amorphous Zr67Hf33 oxide by r2SCAN with HSE06's shift (remark: a learned potential made the glass) -> theoretical optical gap E_opt from Tauc extrapolation 5.192 eV, index of refraction at 633 nm 2.173
glassy Al-Zr-Sr-Y-O-N (cation ratio Al:Zr:Sr:Y = 54:20:16:10, N/(N+O) = 0.44) by r2SCAN with HSE06's shift (remark: a learned potential made the glass) -> theoretical optical gap E_opt from Tauc extrapolation 3.614 eV, index of refraction at 633 nm 2.073
glassy BCaAlOx (B:Ca:Al = 56:38:6) by r2SCAN with HSE06's shift (remark: a learned potential made the glass) -> theoretical optical gap E_opt from Tauc extrapolation 6.644 eV, index of refraction at 633 nm 1.648
glassy TaTiBaOx (Ta:Ti:Ba = 71:23:6) by r2SCAN with HSE06's shift (remark: a learned potential made the glass) -> theoretical optical gap E_opt from Tauc extrapolation 4.471 eV, index of refraction at 633 nm 2.103
glassy Ge–As–Te (31 at.% Ge, 32 at.% As and 37 at.% Te) by r2SCAN with HSE06's shift (remark: a learned potential made the glass; this method failed a lab check: Tauc gap, between like materials) -> theoretical optical gap E_opt from Tauc extrapolation 0.545 eV
glassy HfSrAlZrOx (Hf:Sr:Al:Zr = 58:29:7:6) by r2SCAN with HSE06's shift (remark: a learned potential made the glass) -> theoretical optical gap E_opt from Tauc extrapolation 5.388 eV, index of refraction at 633 nm 1.950
glassy Hf-La-Zr-O-N (cation ratio Hf:La:Zr = 39:35:26, N/(N+O) = 0.43) by r2SCAN with HSE06's shift (remark: a learned potential made the glass) -> theoretical optical gap E_opt from Tauc extrapolation 3.149 eV, index of refraction at 633 nm 2.421
glassy Ge–Se (38 at.% Ge and 62 at.% Se) by r2SCAN with HSE06's shift (remark: a learned potential made the glass; this method failed a lab check: Tauc gap, between like materials) -> theoretical optical gap E_opt from Tauc extrapolation 1.292 eV
amorphous Zr43Ba29Ta23Al5 oxide by r2SCAN with HSE06's shift (remark: a learned potential made the glass) -> theoretical optical gap E_opt from Tauc extrapolation 5.229 eV, index of refraction at 633 nm 1.986
amorphous Si64B18Mg18 oxide by r2SCAN with HSE06's shift (remark: a learned potential made the glass) -> theoretical optical gap E_opt from Tauc extrapolation 6.890 eV, index of refraction at 633 nm 1.497
glassy Hf-Sc-O-N (cation ratio Hf:Sc = 91:9, N/(N+O) = 0.29) by r2SCAN with HSE06's shift (remark: a learned potential made the glass) -> theoretical optical gap E_opt from Tauc extrapolation 3.755 eV, index of refraction at 633 nm 2.320
glassy SiSrOx (Si:Sr = 61:39) by r2SCAN with HSE06's shift (remark: a learned potential made the glass) -> theoretical optical gap E_opt from Tauc extrapolation 6.138 eV, index of refraction at 633 nm 1.612
amorphous Hf83La17 oxynitride with 31% N by r2SCAN with HSE06's shift (remark: a learned potential made the glass) -> theoretical optical gap E_opt from Tauc extrapolation 3.386 eV, index of refraction at 633 nm 2.319
glassy Si-Ca-O-N (cation ratio Si:Ca = 61:39, N/(N+O) = 0.45) by r2SCAN with HSE06's shift (remark: a learned potential made the glass) -> theoretical optical gap E_opt from Tauc extrapolation 5.122 eV, index of refraction at 633 nm 1.823
glassy Ge–Sb–Se–S (29 at.% Ge, 27 at.% Sb, 16 at.% Se and 28 at.% S) by r2SCAN with HSE06's shift (remark: a learned potential made the glass; this method failed a lab check: Tauc gap, between like materials) -> theoretical optical gap E_opt from Tauc extrapolation 0.565 eV
amorphous Ge24As7Se40Te29 by r2SCAN with HSE06's shift (remark: a learned potential made the glass; this method failed a lab check: Tauc gap, between like materials) -> theoretical optical gap E_opt from Tauc extrapolation 0.979 eV